Computed values

formula & space group & case & functional & WF [eV] \\
\hline
Ca3Ir2Ge4 & C2/m & (010) surface, 6.4 Å film & optB88-vdW & 4.07 \\